First-principles data

Compound, Space group, Method, Remark, ΔE_mix vs. Immm LaSe2 and Immm LaS2 [meV/atom]
ordered LaSe1.5S0.5, Imm2, r2SCAN+D4, doubtful: it includes the strain energy of another functional's geometry, 28.93